rev-vdW-DF2//r2SCAN+rVV10 run on monolayer MoS2, with one top S in 16 missing, reaction AlMe3 → AlMe2* + Me* (dissociative adsorption), 1.40 nm² simulation cell (remark: not checked against measurements) finished: reactant adsorption energy (negative if bound) = -0.61 eV, energy of the product at the best site found, relative to the separated reactants = 0.44 eV
rev-vdW-DF2//r2SCAN+rVV10 run on WC(0001), W-terminated, no adsorbates, etch step CF4(g) → CF3 (on 3 W) + F (on 1 W) (CF4 breaking its C-F bond), in-plane supercell area: 0.88 nm2 (remark: not checked against measurements) finished: reactant adsorption energy before reaction (negative means binding) = -0.14 eV, reaction energy referenced to the separated reactants = -1.32 eV, energy of the lowest-lying product found for the same dissociation relative to the separated reactants (connectivity may differ from that written) = -1.59 eV
ωB97M-V//r2SCAN+rVV10 run on hydroxylated anatase TiO2(001), with 4.7 terminal OH per nm², reaction OH* + HCOOH → O2CH* + H2O (surface group's replacement), 1.28 nm² cell (remark: not checked against measurements) finished: reactant adsorption energy (negative if bound) = -0.78 eV, overall reaction energy, from separated reactants to separated products = -0.06 eV, reaction energy from separated reactants to adsorbed products, before desorption = -0.60 eV, desorption energy of the gaseous product = 0.54 eV
HSE06-D3(BJ)//r2SCAN+rVV10 with a CCSD(T) cluster correction run on a-SiO2 (4.1 OH/nm²), etch step (*O)2SiF2 + Cl2(g) → (*O)SiClF2 + *OCl (Cl2 breaking the Si-O back bond; once the site has reacted with 1 HF), attack on the 1.60 Å bond of the Si with pre-reaction bonds to F (1.57, 1.58 Å) and O (1.60, 1.61 Å), in a cell of 1.45 nm² (remark: not checked against measurements; one patch of a glass that a learned potential made; one site of one small amorphous model; the surface is metastable, as it has a lower form) finished: E_ads of the reactant (negative if bound) = -0.47 eV, ΔE_rxn from isolated reactants to product = 1.21 eV